β-Si3N4(0001) with 6.0 NH2 and 6.0 NH per nm², F atom (in F4H3MoN2; bonded to Mo; accepting an H bond from N) of the adsorbed product of the step N-MoF5* + N2H4 → N-MoF4(NHNH2)* + HF (earlier: MoF6 binds at N-H and loses F as HF), coverage 0.67 per nm²
functional: r2SCAN+rVV10
remark: the product may have lower forms
bond length F-Mo: 1.96 Å
hydrogen-bond length from H to its acceptor (accepted from N): 1.94 Å
height above the adsorbate-free surface's top heavy atom: 3.2 Å